With DFT (PBEsol), we obtain for GaAuZr4(101) [P4/mcc, No. 124] (6.3 Å film) a calculated bandgap of 0.00 eV.
Calculations on the neutral point defect V_Cu in CuCo2Ru [P4/mmm, No. 123] (32-atom cell) with r2SCAN meta-GGA yield a N(E) within ~0.4 eV of E_F of 0.559 states/eV per atom, a spin polarisation in the vicinity of the Fermi level of -23.48 %, a total spin magnetic moment of the cell of 46.66 Bohr magnetons and a largest local spin magnetic moment μ_spin of 2.161 Bohr magnetons.
With WC, we obtain for Sn5Te6 [C2/m, No. 12] a N(E) within ~0.4 eV of E_F of 0.507 states/eV per atom.
Calculations on Zr5Te4(101) [I4/m, No. 87] (14.3 Å film) with SG4 (remark: doubtful: it includes the strain energy of another functional's geometry) yield a surface energy of 1.38 J/m2.
With r2SCAN meta-GGA, we obtain for Nb2Ru3 [I4/mmm] an average volume per atom of 15.6 A^3/atom.
With DFT (PBEsol), we obtain for the point defect Sn_Al in AlFeMnTi [F-43m, No. 216] (1 in 8) a N(E) within ~0.4 eV of E_F of 0.859 states/eV per atom, a spin polarisation in the vicinity of the Fermi level of -75.74 %, a total spin magnetic moment of the cell of 14.76 Bohr magnetons and a largest local spin magnetic moment μ_spin of 1.548 Bohr magnetons.
With DFT (PBEsol), we obtain for Pb substituting for Sn in BaIn2Ir4Sn4 [I-42m] (1 in 12) a ΔE_sub of 0.83 eV.
Calculations on VZr2Si2(100) [P4/mbm, No. 127] (9.9 Å film) with DFT (PBEsol) yield a N(E) within ~0.2 eV of E_F of 0.793 states/eV per atom, a spin polarisation in the vicinity of the Fermi level of -7.86 % and a largest local spin magnetic moment μ_spin of 1.453 Bohr magnetons.
Calculations on a nanosheet of V2ZrHfSe8 [C2/m, No. 12] (1 layer) with rVV10 yield a N(E) within ~0.2 eV of E_F of 0.481 states/eV per atom, a spin polarisation in the vicinity of the Fermi level of 78.70 % and a largest local spin magnetic moment μ_spin of 1.247 Bohr magnetons.
Calculations on ScO (scandium(II) oxide) [R-3m, No. 166] with rev-vdW-DF2 (remark: doubtful: it includes the strain energy of another functional's geometry) yield a ΔH_f of -3.09 eV atom⁻¹.
Calculations on NiRh7 [Immm, No. 71] with PBEsol+DMFT yield a maximum PM-phase persistent d-shell moment of 0.352 Bohr magnetons, a maximum instantaneous local moment of a d shell of 1.338 Bohr magnetons and a quasiparticle mass enhancement 1/Z of 1.410.
Calculations on the point defect Ge_O (site 2 of 3) in RuLaBa2O6 [P-1, No. 2] (1 in 18) with HSE06 hybrid DFT (remark: not the ground state; doubtful) yield a calculated largest eigenvalue gap in the neighborhood of the Fermi level of 1.238 eV.
Calculations on Hg2Cd2SSe3 [Pm, No. 6] with HSEsol yield a calculated largest eigenvalue gap in the neighborhood of the Fermi level of 0.601 eV and a calculated HOMO-LUMO energy gap ΔE_HL of 0.601 eV.
With DFT (PBEsol), we obtain for a neutral Cd vacancy (site 1 of 4) in Cd4Hg2S3Te3 [P1] (24-atom cell, from the pure elements) (remark: doubtful) a defect formation energy of 2.29 eV.
With r2SCAN+rVV10, we obtain for NiLaO6I(11-20) [P312, No. 149] (10.4 Å film) a largest local spin magnetic moment μ_spin of 0.908 Bohr magnetons.
With r2SCAN meta-GGA, we obtain for Cd substituting for In (site 1 of 5) in In7GaAs7Sb [Cm] (1 in 14) a ΔE_sub of 0.82 eV.
Calculations on Ni substituting for Pt in Zr3Pt2AuAl3 [P31m] (1 in 6) with optB88-vdW yield a N(E) within ~0.4 eV of E_F of 0.558 states/eV per atom.
With r2SCAN+D3(BJ)-ATM, we obtain for the neutral point defect B_i in Pt14HfMg [P4/mmm, No. 123] (32-atom cell) a N(E) within ~0.4 eV of E_F of 0.916 states/eV per atom.
Calculations on the neutral point defect Sn_i in Sn3Sb4 [P-43m, No. 215] (28-atom cell, Sb-rich) with rev-vdW-DF2 (remark: doubtful: it includes the strain energy of another functional's geometry) yield a defect formation energy of 0.59 eV.
With DFT (PBEsol), we obtain for Zn3NiZr [P21/m, No. 11] a bulk elastic modulus of 126 GPa.
With HSE06 hybrid DFT, we obtain for the point defect Hf_Ti in Al16Pt7Ti6 [Fm-3m, No. 225] (1 in 6) a ΔE_sub of -0.33 eV.
Calculations on SnCaBa(001) [Pnma, No. 62] (4.8 Å film) with DFT (PBEsol) yield an electron affinity of 1.80 eV.
Calculations on the (001) surface of In2BiTe [Cmcm] (12.3 Å film) with HSE06 hybrid DFT yield an electron affinity of 3.98 eV.
Calculations on the neutral point defect V_Al (next to 8 Ru) in Al3Ru4B2 [P4/mmm, No. 123] (36-atom cell, from the pure elements) with PET-OMAD-S (machine-learned potential) yield a defect formation energy of 3.44 eV.
With DFT (PBEsol), we obtain for a (110) slab of MnO2 (manganese(IV) oxide) [I4/m, No. 87] (13.7 Å film) (remark: not the ground state) a largest local spin magnetic moment μ_spin of 2.594 Bohr magnetons.
With r2SCAN meta-GGA, we obtain for HgCd4SeTe4(100) [Imm2, No. 44] (9.1 Å film) a surface energy of 0.24 J/m2.
With SG4, we obtain for MoUC2(001) [Pnma, No. 62] (11.0 Å film) a work function φ of 4.65 eV.
Calculations on the (100) surface of NpPd2Si2 [I4/mmm] (4.0 Å film) with r2SCAN meta-GGA (remark: not the ground state) yield a net magnetic moment μ of 0.81 μ_B/atom.
Calculations on a neutral Zr-on-Hf antisite in Hf3ZrC4 [Pm-3m] (64-atom cell) with LAK (remark: doubtful: the k-mesh, or the interpolation on it, may be too coarse) yield a N(E) within ~0.4 eV of E_F of 0.097 states/eV per atom.
With DD-RSH-CAM, we obtain for P substituting for O (site 2 of 2) in Sr5CaO6 [C2/m] (1 in 24) (remark: doubtful) a calculated largest eigenvalue gap in the neighborhood of the Fermi level of 2.719 eV.
With PET-OMat-S (machine-learned potential), we obtain for ZnCdGe2As4 [I-4, No. 82] a Voigt–Reuss–Hill shear modulus of 29.10 GPa, a Hill Young's modulus E_H of 74.09 GPa, a single-crystal elastic constant C11 of 81.02 GPa, a single-crystal elastic constant C12 of 41.03 GPa, a single-crystal elastic constant C13 of 41.85 GPa and a single-crystal elastic constant C33 of 78.57 GPa.
Calculations on NbZr2CN2 [I4/mmm, No. 139] with r2SCAN+rVV10 yield an average volume per atom of 11.8 A^3/atom.